Calculated properties

Crystal; Space group; System; Method; Remark; Result
NbGa3B2; P2/c; -; r2SCAN meta-GGA; -; energy of formation -0.31 eV per atom
BaNb2Ni; P4/nmm; -; r2SCAN meta-GGA; -; "largest atomic moment 0.09 μB; magnetisation 0.05 T; size of the spin polarisation at Fermi level 4 %"
Sr2Co2ScN3; C2/m; -; r2SCAN meta-GGA; -; "density 4.94 g/cm³; cohesive energy 4.86 eV/atom; states at Fermi level 0.112 per eV per atom"
HgGa2S2; P-3m1; -; r²SCAN+rVV10; -; energy of formation -0.55 eV per atom
MgFe4O5; P-1; -; r²SCAN+U; -; "largest atomic moment 3.42 μB; lead of parallel spins over the best other order -36 meV per magnetic atom"
BaFeTaO5; P-1; -; r²SCAN+U; -; "largest atomic moment 3.92 μB; magnetisation 0.00 T; lead of parallel spins over the best other order -7.3 meV per magnetic atom"
PtIn2Te5; P63mc; -; r²SCAN+rVV10; -; "density 7.75 g/cm³; energy above competing phases 127 meV/atom; cohesive energy 3.29 eV/atom; states at Fermi level 0.29 per eV per atom"
ZnAl2TaS6; P2/c; -; r²SCAN+rVV10; -; net moment 0.00 μB per atom
ScMo2N3; P31; -; r2SCAN meta-GGA; -; net moment 0.00 μB per atom
BaGa5Si3; Pm; -; r2SCAN meta-GGA; -; "density 4.83 g/cm³; energy above competing phases 40 meV/atom; cohesive energy 3.60 eV/atom; states at Fermi level 0.11 per eV per atom"
Ti3VO8; C222; -; spin-polarised G0W0@HSE06 (with r²SCAN+U's spin-orbit coupling added); -; "splitting of the conduction edge between the spins by G0W0 from HSE06 with spin-orbit coupling 0.16 eV; band gap by G0W0 from HSE06 with spin-orbit coupling 2.58 eV; margin from the conduction edge up to the lowest empty d level by G0W0 from HSE06 with spin-orbit coupling 0.00 eV"
Ag5GeVO7; P21; -; r2SCAN meta-GGA; -; density 6.30 g/cm³
ClF·HF; P21; -; HSE06+D3; -; "strength of the strongest infrared line in HSE06 1786 km/mol per formula unit; strength per volume of all the infrared lines in HSE06 39.18 km/mol per Å³; share of the strongest infrared line in the strength of all, in HSE06 64 %"
SrCu2Sn2Bi4; P2/m; -; r2SCAN meta-GGA; -; net moment 0.00 μB per atom
Lu2RuO6; Pc; -; r2SCAN meta-GGA; -; volume 12.2 Å³ per atom
CuAlBPN4; I-4; (110) surface; r2SCAN meta-GGA; may be polar; surface energy 2.22 J/m²